## monoclinic ZrO2 (P21/c), C on O's site next to Cl on O's site, charge -1, on the O site with 4 Zr at 2.15 to 2.27 Å and the O site with 3 Zr at 2.05 to 2.16 Å, atom: Zr with 5 O at 2.12 to 2.22 Å, 1 C at 2.19 Å and 1 Cl at 2.43 Å, 2.2 Å from the defect
HSE06 ΔSCF on r2SCAN geometries results
remark: such values missed their lab check, which had only other elements
Zr 3d core-level shift relative to the perfect crystal: -1.29 eV

## orthorhombic Hf0.5Zr0.5O2(100) on amorphous SiO2, Zr atom (bonded to 6 O at 2.05 to 2.46 Å; 2.1 Å from the defect's centre; 3.6 Å into the orthorhombic Hf0.5Zr0.5O2 from the interface) at an O vacancy (charge -2; 1.8 Å into the orthorhombic Hf0.5Zr0.5O2 from the interface) in a stack
PBEsol ΔSCF on HSE06 geometries results
remark: atoms' shifts narrowly missed their lab check; one small model of the interface; the alloy is an ordered stand-in
change in the same atom's Zr 3d binding energy on introducing the defect: -2.04 eV
initial-state part of the defect-induced Zr 3d BE shift (same atom, with vs. without the defect): -1.26 eV
Zr 3d ΔBE, final-state part (with defect minus without, same atom): -0.78 eV